Simulation summary

nitrogen impurity at the Σ5 (310)[001] symmetric tilt boundary in fcc copper (1.24 solute atoms per nm²) was studied in PBEsol (remark: the same calculation in r2SCAN missed its lab check), where its E_seg at the most stable site (reference: most stable site in bulk Cu, negative = bound) equals -0.88 eV.